{"compound": "(112̄0)-oriented hexagonal InLu₂ surface", "space_group": "No. 194", "method": "DFT (r2SCAN)", "WF [eV]": 3.49}
{"compound": "(1 5 1)-oriented orthorhombic IrZr surface", "space_group": "No. 63", "method": "DFT (r2SCAN)", "WF [eV]": 3.98}
{"compound": "(2 0 1)-oriented cubic AuBaGa surface", "space_group": "No. 198", "method": "DFT (r2SCAN)", "WF [eV]": 2.98}
{"compound": "(0 1 0)-oriented triclinic C₂V₅ surface", "space_group": "No. 2", "method": "DFT (r2SCAN)", "WF [eV]": 3.55}
{"compound": "(1 1 1)-oriented tetragonal AlBeTa₄ surface", "space_group": "No. 124", "method": "DFT (r2SCAN)", "WF [eV]": 4.09}
{"compound": "(1 0 0)-oriented orthorhombic In₄PtY surface", "space_group": "No. 63", "method": "DFT (r2SCAN)", "WF [eV]": 4.18}
{"compound": "ScHfRh2", "space_group": "Fm-3m", "system": "(331) surface", "method": "DFT (r2SCAN)", "WF [eV]": 3.72}
{"compound": "(1 1 1)-oriented tetragonal GeTh₂ surface", "space_group": "No. 140", "method": "DFT (r2SCAN)", "WF [eV]": 3.21}
{"compound": "Ca3Pd2Ga2", "space_group": "Pbcm", "system": "(100) surface", "method": "DFT (r2SCAN)", "WF [eV]": 2.89}
{"compound": "(1 3 0)-oriented tetragonal PZr₃ surface", "space_group": "No. 86", "method": "DFT (r2SCAN)", "WF [eV]": 3.43}
{"compound": "Sc4NbN5", "space_group": "I4/m", "system": "(001) surface", "method": "DFT (r2SCAN)", "WF [eV]": 2.33}
{"compound": "TaCoP", "space_group": "Pnma", "system": "(210) surface", "method": "DFT (r2SCAN)", "WF [eV]": 4.39}